## CoPd2NiAl4 [I4mm]
SevenNet-l3i5 (machine-learned potential) results
formation enthalpy: -0.7 eV/atom

## Sc6Co2In [Immm, orthorhombic]
GGA-PBE results
formation enthalpy: -0.3 eV/atom